Simulation summary

When a W_Si center in zircon (ZrSiO4) is calculated with DD-RSH-CAM (remark: spin-orbit coupling matters here, and is left out; less sure for a partly filled d or f shell), the E(2+/+) - E_VBM is 4.29 eV, the E_CBM - E(2+/+) is 3.71 eV, the E(+/0) - E_VBM is 5.13 eV, the E_CBM - E(+/0) is 2.87 eV, the E(0/−) - E_VBM is 6.30 eV and the E_CBM - E(0/−) is 1.69 eV.
We ran DFT-r2SCAN on C_O-N_O in α-alumina (R-3c) (charge +2, C1 symmetry, local vibrational mode: the highest of 2, shared by the defect's C and N) (remark: its lab check passed, but had no case like this) and found that its harmonic vibrational wavenumber is 1120 cm⁻¹, its ν̃_harm (¹⁴N → ¹⁵N at the defect's N) is 1105 cm⁻¹ and its harmonic frequency with ¹³C substituted for ¹²C at the defect C atom is 1097 cm⁻¹.
We ran r2SCAN with half a core hole on a hydroxyl's O at interstitial H (charge +1) in amorphous mixed oxide of indium, gallium and zinc in the atomic proportions 2:3:1 (remark: such values missed their lab check; a learned potential made the glass; some sites aren't minima in HSE06; some sites include a lasting rearrangement of the glass) and found that its mean O K-edge absorption onset over the 6 sites bonded to 3 In (cross-section threshold 0.25 Mb, 1 eV broadening, calibrated to the measured ZnO peak) is 533.29 eV, its O K-edge absorption onset averaged over the 9 sites bonded to 1 In and 1 Ga (0.25 Mb threshold, 1 eV broadening, calibrated to the measured ZnO peak) is 533.78 eV, its O K-edge absorption onset averaged over the 3 sites bonded to 1 In and 2 Ga (0.25 Mb threshold, 1 eV broadening, calibrated to the measured ZnO peak) is 534.20 eV, its mean O K-edge absorption onset over the 4 sites bonded to 1 In, 1 Ga and 1 Zn (cross-section threshold 0.25 Mb, 1 eV broadening, calibrated to the measured ZnO peak) is 533.62 eV, its spectral center of mass of the oxygen K-edge XAS within 528–548 eV, after 1 eV broadening and alignment to the measured ZnO peak, mean over 34 sites is 540.17 eV and its center of gravity of the O K-edge absorption spectrum between 528 and 548 eV (broadened by 1 eV, calibrated against the measured peak of ZnO, lowest of 34 sites) is 539.50 eV.
We ran ωB97M-V//ωB97X-D3(BJ) on gaseous BMe(hfac) (name: (hexafluoroacetylacetonato)(methyl)boron) (remark: not checked against measurements) and found that its AIE is 7.57 eV.
When Cl-covered Rh(100) at a coverage of 7.0 Cl atoms/nm², starting from the clean surface (1.15 nm² supercell) is calculated with rev-vdW-DF2//r2SCAN+rVV10 (remark: r2SCAN+rVV10 missed its lab check on level shifts; r2SCAN+rVV10's magnetism here may be an artefact), the work function Φ is 4.89 eV and the work function shift with respect to the unmodified surface is -0.48 eV.
We ran ωB97M-V//ωB97X-D3(BJ) on the gas-phase abstraction Co(EtCp)2 + H → Co(cyclo[C(CH2CH2)CHCHCHCH])(EtCp) + H2 (remark: this method missed its lab check on activation energies) and found that its enthalpy of activation at 298 K (triplet pathway, from separated reactants) is 39.4 kJ/mol.
We ran rev-vdW-DF2 on the band of the O-H stretch of hydrogen-bonded OH bonded to Ga and In (one mode per cell) at the reacting site before the step O-H* + O-MoO2Cl* → (O)2MoO2* + HCl (earlier: MoO2Cl2 binds at O-H and loses Cl as HCl) on amorphous InGaZnO4 surface carrying 6.9 × 10¹⁴ OH/cm² (1.2 nm² surface cell) (remark: such values missed their lab check in r2SCAN+rVV10; one small patch, and a learned potential made the glass) and found that its ω_harm is 3228 cm⁻¹.
We ran optB88-vdW//rev-vdW-DF2 on CCHC adsorbed on O-precovered Ir(111) with 5.8 O atoms per nm² (supercell area of 1.03 nm²) (remark: the same calculation in rev-vdW-DF2 missed its lab check on clean surfaces) and found that its formation energy referenced to gas-phase CH4 and H2 is 4.67 eV and its adsorption energy difference from the bare surface (positive if weaker) is 0.69 eV.